C15 Laves phase TaV2, Bi at the Ta position (Bi_Ta), 25% Bi; PBEsol+DMFT; max. long-lived d moment (PM state) 0.257 Bohr magnetons; largest instantaneous d-shell magnetic moment 1.893 Bohr magnetons
La4ZrTi3Si4 (I-42m); DFT-PBEsol; mean atomic volume 22.3 Å3/atom